HSE06 predicts that orthorhombic AgAl₃AsPTe₂ [I2₁2₁2₁] has a density of 4.406 g/cm^3, a mean nearest-neighbor separation of 2.515 Å, a cell length a of 5.788 Å, a b of 5.790 Å, a c-axis length of 24.74 Å and an average bond length from As to its 4 closest atoms of 2.485 Å.
PBEsol predicts that tetragonal Fe₅Al₄Si [P4/mmm] has a C13 of 144.7 GPa, a C33 of 305.8 GPa, a C44 of 154.4 GPa, a largest local spin magnetic moment μ_spin of 0.765 Bohr magnetons, a ν_VRH of 0.253 and a polycrystalline longitudinal elastic wave velocity vl of 7.667 km/s.
Stillinger-Weber (force field) predicts that Cd2Zn3S3Se2 [R3m] has an average volume per atom of 22.9 Å^3/atom.
r2SCAN+D3(BJ) predicts that Ta3Te2Se4 [Cm] has a formation energy from the elements of -0.74 eV/atom.